Simulation summary

Crystal, Case, Method, Remark, ¹⁷O quadrupole coupling constant (C_Q) [MHz], EFG asymmetry parameter η
amorphous In-Zn oxide (In:Zn = 2:1), "O atom (bonded to 3 In and 1 Zn at 1.91 to 2.37 Å), defect-free, quenched sample 8", r2SCAN, such values missed their lab check; a learned potential made the glass, 2.82, 0.43